DFT results

Calculations on tetragonal V<sub>8</sub>Co (I4/mmm) with MACE-MPA-0 (machine-learned potential) yield a formation energy of -0.07 eV atom⁻¹.
With PBEsol, we obtain for La4Bi2AsN2 (C2/m) a formation energy of -1.19 eV atom⁻¹.
Calculations on tetragonal Ti<sub>2</sub>WAl (P4/mmm) with LDA (remark: doubtful: it includes the strain energy of another functional's geometry) yield a formation energy of -0.30 eV atom⁻¹.
With r2SCAN, we obtain for orthorhombic LiZn<sub>7</sub>Ag<sub>6</sub> (Amm2) a formation energy of -0.07 eV atom⁻¹.